MoSeTe [#164], ultrathin sheet, 2 layers thick
functional: HSE06@PBE
electron affinity: 4.04 eV